First-principles data

Within harmonic transition-state theory on optB88-vdW//rev-vdW-DF2, the reaction AlH2(iPr-amd)* → AlH(iPr-amd)* + H* on Cu(111) (iPr-amd: N,N'-diisopropylacetamidinate) (remark: the same calculation in rev-vdW-DF2 missed its lab check on barriers) is found to have a log10 of the rate constant of the forward reaction in s⁻¹ at 200 °C of 13.0, a log10 of the rate constant of the forward reaction in s⁻¹ at 300 °C of 13.0, a log10 of the rate constant of the forward reaction in s⁻¹ at 400 °C of 13.1, a log10 kb (s⁻¹ per site, unit coverages) at 300 °C of 10.6 and a log10 of the reactive sticking coefficient at 300 °C of 0.0. Within LDA, perovskite SrTiO3 with 1 W for Ti and 1 Sr vacancy in 4 formula units (lowest arrangement found, stress-free, space group P1, pseudocubic axes a ≤ b ≤ c, single domain at 0 K and fixed strain) (remark: the same calculation in r2SCAN+rVV10 missed its lab check; the cell is polar, so this may be a frozen ferroelectric's response; omits the quantum motion that keeps real SrTiO3 non-polar) is found to have a smallest eigenvalue of the static dielectric tensor of 58.7, a principal static dielectric constant ε2 (ε1 ≤ ε2 ≤ ε3) of 160 and a largest principal static dielectric constant of 232. the gas-phase dissociative electron attachment e⁻ + BBr3(SMe2) → BBr2(SMe2) + Br⁻ was studied in r2SCAN-D4//ωB97X-D3(BJ) (remark: not checked against measurements), where its Eth (thermochemical, 0 K) equals 0.42 eV. A Zn atom (with a share of the trapped electrons; neighbours O at 1.93, 1.94 and 2.04 Å; nearest metal In at 2.82 Å; 1.92 Å from the defect) at an O vacancy (charge 0; the missing O was bonded to 3 In and 1 Zn; nearest metals Zn at 1.9 Å, In at 2.1 Å, In at 2.2 Å, In at 2.7 Å and Zn at 3.3 Å) in amorphous In-Zn oxide (In:Zn = 1:1) was studied in HSE06 ΔSCF on r2SCAN geometries (remark: not checked against measurements; a learned potential made the glass; the structure isn't a minimum in HSE06; it may ionize in a larger cell), where its XPS chemical shift ΔEb of the Zn 2p level relative to its mean in the defect-free film equals -0.23 eV.